Simulation summary

[r²SCAN with HSE06 band edges] ordered Ga0.125Al0.875N (Cm), chromium incorporated on the aluminum sublattice, ordered-alloy cell, site 4b, N coordination number 4, mean interatomic distance to these N atoms 1.89 Å (remark: less sure for a partly filled d or f shell; the host's gap may be too narrow; this method missed its lab check): E(2+/+) - E_VBM = 0.60 eV, E_CBM - E(2+/+) = 4.62 eV, E(+/0) - E_VBM = 2.80 eV, E_CBM - E(+/0) = 2.43 eV, E(0/-) - E_VBM = 3.97 eV, E_CBM - E(0/-) = 1.26 eV
[DFT-HSE06] Nb substitutional at the Mo site of freestanding single-layer 2H-MoTe2 (remark: such values missed their lab check): E(0/-) - E_VBM = 0.47 eV, E_CBM - E(0/-) = 1.09 eV, (0/-1) charge transition level relative to the vacuum level = -4.74 eV
[HISS] alpha-aluminum(III) oxide (R-3c), ruthenium incorporated on the aluminum sublattice, μ_tot(q = -1) = 0 μB, μ_tot(q = -2) = 1 μB (remark: one charge is never the lowest (negative U); this method missed its lab check): E(-/2-) - E_VBM = 8.52 eV, E_CBM - E(-/2-) = 0.93 eV
[HISS] indium gallium zinc oxide (P2/m), iron incorporated on the gallium sublattice, cation-ordered cell, M = 4 μB at charge +1, M = 5 μB at charge 0 (remark: this method missed its lab check): E(+/0) - E_VBM = 0.74 eV, E_CBM - E(+/0) = 3.31 eV